a 2-atom Nb cluster on bare GaAs(110), lowest flat-lying form by r2SCAN+rVV10 → minimum Nb-Nb interatomic distance in the cluster 2.89 Å, closest contact with a surface Ga atom 2.51 Å, net atomic charge summed over the cluster, Bader method 1.98 e, sum of the Hirshfeld spin moments of the cluster atoms 0.0 μB, adhesion energy relative to the free cluster frozen in its supported geometry (positive = bound) 7.61 eV
2-atom Nb cluster on the Pt(111) surface, lowest flat-lying form by r2SCAN+rVV10 (remark: the program warned about an electronic state) → minimum Nb-Nb interatomic distance in the cluster 3.23 Å, closest contact with a surface Pt atom 2.34 Å, net atomic charge summed over the cluster, Bader method 2.43 e, sum of the Hirshfeld spin moments of the cluster atoms 0.8 μB, adhesion energy relative to the free cluster frozen in its supported geometry (positive = bound) 11.91 eV
Nb 5-atom cluster on the bare (001) face of tetragonal W$_2$N (β-Mo$_2$N-type), lowest flat-lying form by GGA-PBEsol (remark: the surface is metastable, as it has a lower form) → minimum Nb-Nb interatomic distance in the cluster 2.59 Å, closest contact with a surface N atom 2.03 Å, net atomic charge summed over the cluster, Bader method 1.66 e, sum of the Hirshfeld spin moments of the cluster atoms 0.0 μB, adhesion energy relative to the free cluster frozen in its supported geometry (positive = bound) 21.37 eV